Computed values

[r²SCAN] Hf3ZrN4 (Pm-3m): volume = 11.6 Å³ per atom